Task: estimate the result of a mean-field microkinetic model on r²SCAN+rVV10//rev-vdW-DF2 (worse than guessing on published processes) for thermal ALD of Ni on Ni(111) from NiCp2, then O2, then H2 (doses: 10 Pa for 2 s then 100 Pa for 10 s then 100 Pa for 10 s, with 5 s purges) (remark: this model missed its lab check; the model has no sink for the precursor's carbon, so any that stays limits growth; no sign that the precursor is stable; the window has gaps).
Answer: highest temperature of the ALD window, scanned from 50 to 400 °C 400 °C

Q: What does a mean-field microkinetic model on RPBE//rev-vdW-DF2 (worse than guessing on published processes) give for thermal ALD of Ru on Ru(10-15) from Ru(acac)2(CO)2, then O3, then H2 (doses: 10 Pa for 2 s then 100 Pa for 10 s then 100 Pa for 10 s, with 5 s purges, acac: acetylacetonate) (remark: this model missed its lab check; every site acts as a step edge in the model; the model has no sink for the precursor's carbon, so any that stays limits growth; no sign that the precursor is stable)?
A: The highest temperature of the ALD window, scanned from 50 to 400 °C is 175 °C.

Task: estimate the result of a mean-field microkinetic model on rev-vdW-DF2 (worse than guessing on published processes) for MeCpRh(CHD)/H2O thermal ALD of Rh on Rh(100) (doses: 10 Pa for 2 s then 100 Pa for 10 s, with 5 s purges, chd: 1,3-cyclohexadiene) (remark: this model missed its lab check; the model has no sink for the precursor's carbon, so any that stays limits growth; no sign that the precursor is stable; saturation is unsure, as dense layers rebuild the surface; rests on which adsorbates are assumed to crowd each other; the precursor may go on decomposing, so the real window may end far lower; the film may be impure).
Answer: highest temperature of the ALD window, scanned from 50 to 400 °C 400 °C

Task: estimate the result of a mean-field microkinetic model on rev-vdW-DF2 (worse than guessing on published processes) for thermal ALD of CuAl on Al/Cu-terminated η2-CuAl(001) (axes b < c < a) from [Cu(iPr-amd)]2, then AlH(CH3)2 (doses: 10 Pa for 2 s then 100 Pa for 10 s, with 5 s purges, iPr-amd: N,N'-diisopropylacetamidinate) (remark: this model missed its lab check; the window may not be saturated; growth from the precursor alone may be false; the precursor already loosens a ligand as it lands; the model has no sink for the precursor's carbon, so any that stays limits growth; no sign that the precursor is stable; rests on which adsorbates are assumed to crowd each other).
Answer: highest temperature of the ALD window, scanned from 50 to 400 °C 50 °C

Q: What does a mean-field microkinetic model on r²SCAN+rVV10//rev-vdW-DF2 (worse than guessing on published processes) give for Ir thermal ALD on Ir(100) with Ir(C2H4)2(acac) as precursor and H2 as co-reactant (doses: 10 Pa for 2 s then 100 Pa for 10 s, with 5 s purges, acac: acetylacetonate) (remark: this model missed its lab check; depends on steps whose barriers are unknown; the precursor already loosens a ligand as it lands; the model has no sink for the precursor's carbon, so any that stays limits growth; no sign that the precursor is stable)?
A: The highest temperature of the ALD window, scanned from 50 to 400 °C is 400 °C.